DFT results

According to r2SCANh, ordered Hf0.5Ti0.5SiO4 (space group Pmmm) (under biaxial strain of -4.5% in the (010) plane) has a calculated minimum direct energy gap of 2.662 eV.